DFT results

Pd2GeSi (P4mm, No. 99), (110) surface plane, 14.5 Å film; HISS; theoretical band gap Eg 0.00 eV
Hf4S3Se3Te2 (P3m1); rev-vdW-DF2; electronic density of states near the Fermi level (within about 0.4 eV) 0.236 states/eV per atom